First-principles data

Compound & Symmetry & Case & Functional & Remark & Substitutional energy [eV] \\
\hline
Y$_{2}$IrSi$_{2}$ & C2/m & point defect Ni$_{\mathrm{Si}}$ (next to 1 Ir, 1 Si and 7 Y), 1 of 12 replaced & r²SCAN+rVV10 & - & 1.37 \\
Pt4Pd3Al & C2/m & Zn substituting for Al, 1 in 4 & DFT-HSE06 & - & 1.62 \\
Pb$_{7}$S$_{2}$Se$_{3}$Te$_{2}$ & P$\bar{1}$ & point defect I$_{\mathrm{Se}}$ (site 1 of 2), 1 of 6 replaced & N12 & doubtful: it includes the strain energy of another functional's geometry & 0.59 \\
YSc2InN4 & Cmmm & Ge substituting for In, 1 in 6 & r²SCAN+D3(BJ) & doubtful & 1.20 \\
Ti$_{4}$Al & C2/c & point defect Sn$_{\mathrm{Al}}$, 1 of 6 replaced & DFT-r2SCAN & - & -0.23 \\
sulphotsumoite (Bi$_{3}$Te$_{2}$S) & - & point defect Au$_{\mathrm{Bi}}$ (next to 3 S), 1 of 18 replaced & SevenNet-l3i5 (machine-learned potential) & doubtful: it includes the strain energy of another functional's geometry & 1.26 \\
Li4WO5 & P-1 & Pb substituting for Li (site 2 of 5), 1 in 16 & r²SCAN+rVV10 & - & 5.91 \\
ordered K$_{0.2}$Na$_{0.8}$I & Immm & point defect Cs$_{\mathrm{K}}$, 1 of 5 replaced & DFT-HSE06 & - & 0.25 \\
LiNbO3-type zinc metatitanate & R3c & point defect Pd$_{\mathrm{Ti}}$, 1 of 8 replaced & r²SCAN+rVV10 & - & 8.90 \\
NbSe$_{2}$ (niobium diselenide) & P6$_{3}$/mmc & point defect Ru$_{\mathrm{Nb}}$ (site 2 of 2), 1 of 16 replaced & PET-OMAD-S (machine-learned potential) & doubtful: it includes the strain energy of another functional's geometry & 1.10 \\
Ta3Zn2N & P4132 & Zr substituting for Ta, 1 in 12 & OFR2 & doubtful: it includes the strain energy of another functional's geometry & -0.28 \\
triclinic La$_{2}$W$_{2}$O$_{9}$ & - & point defect Lu$_{\mathrm{W}}$ (6-fold site), 1 of 4 replaced & r²SCAN+rVV10 & doubtful: it includes the strain energy of another functional's geometry & 4.20 \\
Ca$_{5}$Ge$_{3}$ & I4/mcm & point defect Pb$_{\mathrm{Ge}}$ (8-fold site), 1 of 12 replaced & DFT-PBEsol & - & -0.13 \\
TiSnS2Se2 & Cm & As substituting for S (site 3 of 3), 1 in 12 & r²SCAN+SOC & doubtful: it includes the strain energy of another functional's geometry & 1.64 \\
Fe$_{3}$Pd$_{13}$ & Amm2 & point defect Ag$_{\mathrm{Pd}}$ (site 3 of 7), 1 of 26 replaced & DFT-r2SCAN & - & 0.25 \\
alpha-cobalt(II) dicyanamide & - & point defect Fe$_{\mathrm{Co}}$, 1 of 4 replaced & PET-OMat-S (machine-learned potential) & - & -0.35 \\
Cu3SbSe4 & Pmn21 & Te substituting for Se (site 1 of 3), 1 in 16 & PET-OMAD-S (machine-learned potential) & - & 0.38 \\
YNi$_{2}$Zn$_{3}$ & P6/mmm & point defect Hf$_{\mathrm{Y}}$, 1 of 6 replaced & OFR2 & doubtful: it includes the strain energy of another functional's geometry & 0.68 \\
La$_{2}$Cu$_{2}$O$_{5}$ & Pbam & point defect Hf$_{\mathrm{Cu}}$, 1 of 8 replaced & r²SCAN+SOC & doubtful: it includes the strain energy of another functional's geometry & -6.49 \\
Zr$_{2}$Ti$_{3}$Ir & R$\bar{3}$m & point defect Hf$_{\mathrm{Zr}}$, 1 of 8 replaced & SevenNet-0 (machine-learned potential) & - & -0.03 \\
Ag5InSn & P4/mmm & Sb substituting for Sn, 1 in 4 & r²SCAN+D3(BJ)-ATM & doubtful & -0.10 \\
TiAu$_{4}$ & C2/m & point defect Li$_{\mathrm{Au}}$, 1 of 24 replaced & DFT-HSE06 & - & -0.56 \\
rock salt magnesium selenide & - & point defect Bi$_{\mathrm{Se}}$, 1 of 27 replaced & DFT-r2SCAN & - & 4.25 \\
Ca$_{2}$Cu$_{3}$Ge & P6$_{3}$/mmc & point defect Sn$_{\mathrm{Ge}}$, 1 of 6 replaced & PET-MAD-S 1.6 (machine-learned potential) & - & 0.19 \\